Computed values

compound & system & method & remark & apparent barrier (transition state vs. separated reactants) [eV] & activation barrier relative to the adsorbed state [eV] & ΔE$_{TS}$ = E$_{TS}$(with inhibitor) − E$_{TS}$(without inhibitor), best site on each surface [eV] \\
\hline
a-HfO$_{2}$ with an OH site density of 6.7 sites/nm² & reaction O-H* + Hf(NMe2)4 → O-Hf(NMe2)3* + HNMe2 (Hf(NMe2)4 = tetrakis(dimethylamido)hafnium) at a full inhibitor layer of p-toluidine (bound by toluidine + OH* → C7H8N* + H2O; 4.2 per nm²), 1.19 nm² of surface per supercell & optB88-vdW//r2SCAN+rVV10 & not checked against measurements; from a constrained structure, not a true saddle; one patch of a glass that a learned potential made & 5.09 & 6.01 & 7.11 \\